tetragonal In8Ga (No. 139) by r2SCAN -> width of the hyperbolic region 0.00 eV, mean interband ε″ (800–2500 nm) 37
hexagonal Ho5Ir3 (No. 193) by r2SCAN -> width of the hyperbolic region 0.00 eV, mean interband ε″ (800–2500 nm) 43
tetragonal Ba2RhPt3Ga4 (No. 115) by r2SCAN -> width of the hyperbolic region 0.00 eV, mean interband ε″ (800–2500 nm) 46
Y2Cu3AuGa4 (P-4m2) by r2SCAN -> width of the hyperbolic region 0.00 eV, mean interband ε″ (800–2500 nm) 28
trigonal BiPdSe (No. 156) by r2SCAN -> width of the hyperbolic region 0.00 eV, mean interband ε″ (800–2500 nm) 29
tetragonal ScMg3 (No. 123) by r2SCAN -> width of the hyperbolic region 0.00 eV, mean interband ε″ (800–2500 nm) 32
orthorhombic PdAg2Al6 (No. 71) by r2SCAN -> width of the hyperbolic region 0.00 eV, mean interband ε″ (800–2500 nm) 9.9
CrNi3 (I4/mmm) by r2SCAN -> width of the hyperbolic region 0.00 eV, mean interband ε″ (800–2500 nm) 57
tetragonal ordered BaMg0.75Zn0.25 (No. 123) by r2SCAN -> width of the hyperbolic region 0.00 eV, mean interband ε″ (800–2500 nm) 22
Sc2AgGa9 (P4/mmm) by r2SCAN -> width of the hyperbolic region 0.00 eV, mean interband ε″ (800–2500 nm) 73
La2PdCu3 (Pmm2) by r2SCAN -> width of the hyperbolic region 0.00 eV, mean interband ε″ (800–2500 nm) 37
La3Mg3IrAu2 (P-62m) by r2SCAN -> width of the hyperbolic region 0.00 eV, mean interband ε″ (800–2500 nm) 37
tetragonal Y2ScGaO (No. 123) by r2SCAN -> width of the hyperbolic region 0.00 eV, mean interband ε″ (800–2500 nm) 16
tetragonal La2TiRh3Ge4 (No. 115) by r2SCAN -> width of the hyperbolic region 0.00 eV, mean interband ε″ (800–2500 nm) 33
monoclinic La3NiGa (No. 12) by r2SCAN -> width of the hyperbolic region 0.00 eV, mean interband ε″ (800–2500 nm) 46
tetragonal SrCuTe2Se4 (No. 121) by r2SCAN+rVV10 -> width of the hyperbolic region 0.00 eV, mean interband ε″ (800–2500 nm) 32